BaAgZn2 intermetallic (space group R-3m), neutral interstitial B atom (B_i), 32-atom simulation cell; HSE03; electronic density of states near the Fermi level (within about 0.4 eV): 0.517 states/eV per atom
cesium gold hydride CsAuH3 (space group I4/mmm), (100) face, 9.3-Å-thick slab; HSE06; calculated E_g: 4.09 eV
CaPd2Ga3 intermetallic (space group P6/mmm); r2SCAN; lattice constant a: 5.385 Å; lattice constant c: 4.222 Å
Cu3SbS4 (space group Pmn21), Au substituting for Sb, 1 in 4; optB88-vdW; electronic density of states near the Fermi level (within about 0.4 eV): 0.425 states/eV per atom
ordered Mg0.2Cd0.8S0.4Se0.6 (space group Cm), neutral S vacancy (VS) (next to 4 Cd), 30-atom simulation cell; B3PW91; calculated max. energy gap near E_F: 2.321 eV; calculated occupied-unoccupied gap: 2.321 eV
yttrium scandium phosphide YSc5P6 (space group C2/m), (010) face, 16.9-Å-thick slab; PBEsol; electron work function: 4.37 eV
Ta3Mo4Cr intermetallic (space group P4/mmm), Fe substitutional on Cr (FeCr), 1 out of 4; PBEsol; substitutional energy: 0.37 eV
TiPdCuIn (space group F-43m), (110) surface, 8.9 Å film; PBEsol; electronic density of states near the Fermi level (within about 0.2 eV): 0.802 states/eV per atom
NiCu15 (space group P-6m2); PBEsol; electronic density of states near the Fermi level (within about 0.4 eV): 0.372 states/eV per atom
HfCrRuAl intermetallic (space group F-43m), Ti substitutional on Cr (TiCr), 1 out of 8; r2SCAN; calculated occupied-unoccupied gap: 0.000 eV
FeCoAl2 intermetallic (space group Fm-3m); MS1; electronic density of states near the Fermi level (within about 0.2 eV): 0.387 states/eV per atom; average Fermi velocity: 5.165 10⁵ m/s
YRhAu2 (space group I-4m2), neutral Y-on-Au antisite (site 2 of 2), 32-atom cell, from the pure elements; r2SCAN; defect formation enthalpy ΔH_f: 0.31 eV
NbSeI (space group F-43m); PBEsol; electronic density of states near the Fermi level (within about 0.4 eV): 0.664 states/eV per atom
La8RuIrPt2 intermetallic (space group P2/m), Ag substitutional on Pt (AgPt), 1 out of 8; HSE06; substitutional energy: 2.68 eV
tantalum palladium sulfide Ta2PdS6 (space group C2/m), vanadium substitutional on Ta, dopant: V, 25%; rev-vdW-DF2; electronic density of states near the Fermi level (within about 0.4 eV): 0.174 states/eV per atom
Mg2Tl (space group P-62m), (10-10) surface, 7.0 Å film; HSEsol; electron work function: 3.96 eV
BaIr2Sn2 intermetallic (space group Cmme); AM05; electronic density of states near the Fermi level (within about 0.4 eV): 0.614 states/eV per atom
Y2CuGa intermetallic (space group P4/mmm), (110) face, 4.9-Å-thick slab; r2SCAN; ⟨d_NN⟩: 2.793 Å; distance between the top and bottom atomic planes of the slab: 2.577 Å; minimum atomic pair distance r_min: 2.728 Å
HfFePtAl intermetallic (space group F-43m); HSE06; calculated E_g: 0.00 eV
Y5Si3 (space group P63/mcm), Co substituting for Si, 1 in 12; PBEsol; substitutional energy: 2.33 eV
niobium cobalt ruthenium silicide Nb3CoRu2Si3 (space group Amm2); r2SCAN; mean atomic volume: 14.2 Å3/atom
scandium telluride Sc8Te (space group P-62m); MS-B86bl; electronic density of states near the Fermi level (within about 0.4 eV): 1.023 states/eV per atom
Ni2InSnBi2 intermetallic (space group P42/mcm); r2SCAN+rVV10; E_form: 0.00 eV atom⁻¹
tantalum tungsten titanium carbide Ta2W3TiC6 (space group P4mm); BEEF-vdW; electronic density of states near the Fermi level (within about 0.4 eV): 0.406 states/eV per atom
Pt2Al3 intermetallic (space group P-3m1), In substitutional on Pt (InPt), dopant: In, 3.57%; r2SCAN; electronic density of states near the Fermi level (within about 0.4 eV): 0.151 states/eV per atom
BSeS (space group P-1), As substituting for Se, 1 in 12; LDA; total spin moment per cell: 1 μB; highest spin moment of any atom: 0.550 μB
ordered Zr0.5Ti0.5F3 (space group R-3m), Hf substitutional on Zr (HfZr), 1 out of 4; PBEsol; lattice constant a: 5.744 Å; lattice constant c: 14.07 Å; average distance from the dopant site to its 6 nearest neighbors: 2.012 Å; relative variation of the volume per atom: 0.085 %
cesium aluminum hydride CsAlH2 (space group Cmcm), (100) face, 8.9-Å-thick slab; r2SCAN; calculated E_g: 0.29 eV
Sc4Ru2PdGa intermetallic (space group R-3m), (11-20) face, 9.1-Å-thick slab; r2SCAN; surface energy: 1.61 J m⁻²
ordered In0.5Al0.5Se (space group P-1); LDA; calculated E_g: 0.51 eV
sodalite-type zinc(II) oxide, neutral O vacancy (VO), 24-atom simulation cell; DD-r2SCANH; calculated max. energy gap near E_F: 3.715 eV; calculated occupied-unoccupied gap: 3.715 eV [experiment: undoped ZnO (phase not stated): band gap 3.2 eV (probably optical gap)]
ordered GaTe0.25Se0.25S0.5, neutral Ga vacancy (VGa) (next to 1 Ga, 2 S and 1 Se) in a sheet, 32-atom simulation cell; PBEsol; vertical height h between the lowest and highest atoms: 5.251 Å; mean outward NN displacement Δr around the defect: -0.296 Å; largest displacement of a host atom: 1.307 Å